{"compound": "Cr3Si-type trimolybdenum silicide", "system": "Al_Mo, site fraction 1/24", "method": "DFT-PBEsol", "density of states within about 0.4 eV of the Fermi level [states/eV per atom]": 0.488}
{"compound": "L12 FePt3", "system": "As_Pt, site fraction 1/24", "method": "DFT-r2SCAN", "remark": "not the ground state", "density of states within about 0.4 eV of the Fermi level [states/eV per atom]": 0.785, "spin polarisation near the Fermi level [%]": -45.53, "net spin moment of the cell [μB]": 37.56, "largest spin moment on one atom [μB]": 3.605}
{"compound": "SrRu4Sb12", "space_group": "Im-3", "system": "In_Sb, site fraction 1/24", "method": "r²SCAN+SOC", "density of states within about 0.4 eV of the Fermi level [states/eV per atom]": 0.501}
{"compound": "Mo2Ru3Si3Ge2", "space_group": "P2/m", "system": "V_Ge (q = 0), 30-atom simulation cell", "method": "vdW-DF3-opt1", "density of states within about 0.4 eV of the Fermi level [states/eV per atom]": 0.537}